{"compound": "triclinic MgSb₆S₈I₄", "space_group": "#2", "system": "121Sb Mössbauer spectroscopy", "method": "r2SCAN+rVV10", "⟨δ⟩ relative to InSb [mm/s]": -5.84}
{"compound": "Rh4InSb3", "space_group": "Pm", "system": "121Sb Mössbauer spectrum", "method": "DFT-r2SCAN", "⟨δ⟩ relative to InSb [mm/s]": 1.32}
{"compound": "trigonal HfTi₃C₂Sb₂", "space_group": "#156", "system": "121Sb Mössbauer spectroscopy", "method": "DFT-r2SCAN", "⟨δ⟩ relative to InSb [mm/s]": 0.06}
{"compound": "RuSb2Te", "space_group": "Immm", "system": "121Sb Mössbauer spectrum", "method": "r2SCAN+rVV10", "⟨δ⟩ relative to InSb [mm/s]": -0.30}
{"compound": "triclinic BaSb₂Cl₁₂", "space_group": "#1", "system": "121Sb Mössbauer spectroscopy", "method": "r2SCAN+rVV10", "⟨δ⟩ relative to InSb [mm/s]": 4.50}
{"compound": "Sc4Sb2AsTe", "space_group": "P2/m", "system": "121Sb Mössbauer spectrum", "method": "DFT-r2SCAN", "⟨δ⟩ relative to InSb [mm/s]": 1.39}
{"compound": "rhombohedral AuSb₃", "space_group": "#166", "system": "121Sb Mössbauer spectroscopy", "method": "r2SCAN+rVV10", "⟨δ⟩ relative to InSb [mm/s]": -2.20}
{"compound": "hexagonal La₃Au₂Sb₃", "space_group": "#194", "system": "121Sb Mössbauer spectroscopy", "method": "r2SCAN+rVV10", "⟨δ⟩ relative to InSb [mm/s]": 1.16}
{"compound": "monoclinic Ni₅Sb₂", "space_group": "#12", "system": "121Sb Mössbauer spectroscopy", "method": "DFT-r2SCAN", "⟨δ⟩ relative to InSb [mm/s]": 2.80}
{"compound": "tetragonal YCo₂Sb₂", "space_group": "#129", "system": "121Sb Mössbauer spectroscopy", "method": "DFT-r2SCAN", "⟨δ⟩ relative to InSb [mm/s]": 2.17}
{"compound": "orthorhombic Sr₂Au₅Sb₃", "space_group": "#72", "system": "121Sb Mössbauer spectroscopy", "method": "r2SCAN+rVV10", "⟨δ⟩ relative to InSb [mm/s]": 0.14}
{"compound": "La2MgNi4Sb3", "space_group": "P-4m2", "system": "121Sb Mössbauer spectrum", "method": "DFT-r2SCAN", "⟨δ⟩ relative to InSb [mm/s]": 2.30}